Computed values

amorphous InGaZnO₄, O atom (bonded to 1 Ga and 3 Zn; 3.99 Å from the defect) at an O vacancy holding two H (charge 0; as two H on metals; the missing O was bonded to 3 In and 1 Zn; nearest metals In at 1.8 Å, Zn at 2.0 Å, In at 2.2 Å, In at 2.6 Å and Ga at 3.5 Å) / r²SCAN (remark: not checked against measurements; a learned potential made the glass; includes a lasting rearrangement of the glass; with the core hole its sign may differ) / initial-state O 1s binding energy relative to the average for oxygen in the defect-free film: 0.48 eV / change in the atom's initial-state O 1s binding energy on introducing the defect: 0.02 eV